Calculated properties

When PbGeO$_2$ (Cmc2$_1$, no. 36) is calculated with rev-vdW-DF2 (remark: doubtful), the directionally averaged hole effective mass (harmonic mean) is 2.295 m_0.